{"formula": "amorphous HfO2 with 6.7 OH per nm²", "case": "reaction O-H* + HfCp(NMe2)3 → O-Hf(C5H5)(NMe2)2* + HNMe2 (HfCp(NMe2)3 = (cyclopentadienyl)tris(dimethylamido)hafnium) at a full inhibitor layer of butylamine (bound by BuNH2 + OH* → C4H10N* + H2O; 4.2 per nm²), 1.19 nm² cell", "xc": "r²SCAN+rVV10", "remark": "not checked against measurements; a higher saddle may lie on the way; from a constrained structure, not a true saddle; one patch of a glass that a learned potential made; the true top may be higher", "ΔETS (vs. separated reactants) [eV]": 2.25, "reaction barrier from the adsorbed state [eV]": 3.09, "inhibitor-induced shift in transition-state energy (inhibited minus uninhibited surface, each at its best site) [eV]": 3.98}
{"formula": "gas-phase reaction InH2(OH) → InH2 + OH", "xc": "CCSD(T)//PBE0-D3(BJ)", "remark": "not checked against measurements", "bond strength as the dissociation enthalpy at T = 298 K [kJ/mol]": 389.2}
{"formula": "free-standing rutile (P42/mnm) SnO2(101) slab with 6 cation layers", "case": "added O coverage of 1 per 27 Å² on each face, bound as peroxide", "xc": "r²SCAN on r²SCAN+rVV10 geometries", "remark": "not checked against measurements", "surface energy (mean of both faces, relative to the crystal and free O2 at 0 K) [J/m²]": 2.21, "0 K formation energy E_f relative to bulk rutile (P42/mnm) and O2(g) [meV per cation]": 626.2, "E_ads per O bound as peroxide (vs. bare film + O2, negative if favorable) [eV]": 0.833, "unsigned vacuum potential jump ΔV_vac between opposite faces [eV]": 0.00}
{"formula": "SiH3/hydroxylated α-Al2O3(0001), bridging OH density 15.3 nm⁻²", "case": "adsorbed without dissociation, 0.73/nm²", "xc": "ωB97M-V//r²SCAN+rVV10", "remark": "not checked against measurements", "binding energy to the surface (negative if bound) [eV]": -0.32}
{"formula": "bare (110) face of molybdenum", "case": "reaction [C4H7O]* + Mo(CO)6 → [C4H7O]Mo(CO)5* + CO at a full inhibitor layer of butanal (bound by butanal → C4H7O* + ½ H2; 5.9 per nm²), less one molecule per cell,, surface cell area 1.54 nm²", "xc": "r²SCAN+rVV10", "remark": "an unconfirmed saddle", "atoms-in-molecules (AIM) charge of the reacting O atom at the transition state [e]": -1.22, "atoms-in-molecules (AIM) charge of the reacting Mo atom at the transition state [e]": 1.43, "atoms-in-molecules (AIM) charge of the reacting C atom at the transition state [e]": 1.17}
{"formula": "amorphous In-Ga-Zn oxide (In:Ga:Zn = 3:1:2)", "case": "In atom (bonded to 5 O; 2.94 Å from the defect) at an O vacancy holding one H (charge +1; as H on metal; the missing O was bonded to 2 In and 2 Zn; nearest metals Zn at 1.9 Å, In at 2.1 Å, In at 2.9 Å, Zn at 3.1 Å and Ga at 3.1 Å)", "xc": "HSE06 on r²SCAN geometries", "remark": "such values missed their lab check, which had only other elements; a learned potential made the glass", "¹¹⁵In C_Q [MHz]": 267}
{"formula": "a-In–Ga–Zn–O with cation ratio In:Ga:Zn = 2:1:1", "case": "O atom (of a hydroxyl; neighbours Ga at 1.84 Å (which has 4 O), In at 2.12 Å (5 O); H at 1.018 Å; 1.02 Å from the defect) at interstitial H (charge -1; as a hydroxyl; nearest metals Ga at 2.4 Å, Zn at 2.5 Å, In at 2.6 Å, Zn at 2.7 Å and Ga at 3.1 Å)", "xc": "LAK on r²SCAN geometries", "remark": "such values missed their lab check; a learned potential made the glass; metals trap two of the electrons, and in HSE06 such forms are almost never as stable as charge +1; includes a lasting rearrangement of the glass", "¹⁷O quadrupolar coupling constant C_Q [MHz]": 5.23, "ηQ": 0.44}
{"formula": "CuI/Cu(111) adsorption system", "xc": "detailed balance with unit sticking on optB88-vdW//rev-vdW-DF2", "remark": "the same calculation in rev-vdW-DF2 missed its lab check on binding energies", "log₁₀ of the desorption rate coefficient in s⁻¹ at 200 °C": -11.3, "log₁₀ of the desorption rate coefficient in s⁻¹ at 300 °C": -6.6, "log₁₀ of the desorption rate coefficient in s⁻¹ at 400 °C": -3.3}
{"formula": "a-InGaZnO4 at a low density of 4.75 g/cm³", "case": "O atom (bonded to 1 Ga and 3 Zn at 1.91 to 2.12 Å), undefected host, quenched structure no. 1", "xc": "LAK on r²SCAN geometries", "remark": "such values missed their lab check; a learned potential made the glass", "¹⁷O quadrupolar coupling constant C_Q [MHz]": -2.31}
{"formula": "tetragonal (P42/nmc) Hf0.5Zr0.5O2 doped with 12.5 at.% Te (cation basis)", "case": "fully relaxed Hf14Zr14Te4O64 supercell, one special quasi-random structure", "xc": "r²SCAN+rVV10", "remark": "the tetragonal cell is distorted, and is tetragonal only on average", "mean qB(Te) [e]": 2.47, "mean qB(Hf) [e]": 2.73, "mean qB(Zr) [e]": 2.69, "mean qB(O) [e]": -1.34}
{"formula": "SiO2(101) (α-cristobalite, 4.9 Si–CH3 nm⁻²)", "case": "reacted ClF3 (split into ClF (with no bond to the surface), CH3F (with CH3 from the slab, with no bond to the surface) and F (on Si)), θ = 0.61 nm⁻²", "xc": "r²SCAN on r²SCAN+rVV10 geometries", "remark": "other products may be lower", "ΔVL on adsorption with respect to the adsorbate-free substrate [eV]": 0.39}
{"formula": "the reaction Si3H8* → SiH3SiH2* + SiH3* on Ni/Si-terminated NiSi(010) (axes b < a < c)", "xc": "rev-vdW-DF2", "remark": "not checked against measurements; an adsorbate has partly split; a pose with a barely broken bond is lower", "reaction energy relative to isolated adsorbed species, without coadsorbate interactions [eV]": -0.66}